Simulation summary

amorphous SiO2 with 4.1 OH/nm², bis(ethylcyclopentadienyl)ruthenium adsorbed on a full inhibitor layer of butyltrihydroxysilane (bound by Si(nBu)(OH)3 + H* → SiC4H11O2* + H2O; 2.8 per nm²), less one molecule per cell,, surface cell area 1.45 nm², p = 10 Pa | transition-state theory on optB88-vdW//r²SCAN+rVV10 (remark: not checked against measurements; one patch of a glass that a learned potential made; the slab has a lower form; with estimated vibrations) | log10 of the equilibrium fractional coverage by the intact molecule at 250 °C, ignoring reactions -1.9